First-principles data

TiLiTe2 [No. 164] by DFT-LDA => near-Fermi-level density of states (DOS, window half-width ≈ 0.2 eV) 0.667 states/eV per atom, avg. Fermi velocity v_F 2.428 10⁵ m/s, spin polarization near the Fermi level 20.91 %, maximum local spin moment 0.491 μ_B